Within DFT (PBEsol), AgAsCl6Li (C2) is found to have a V/N of 24.9 Å³ per atom.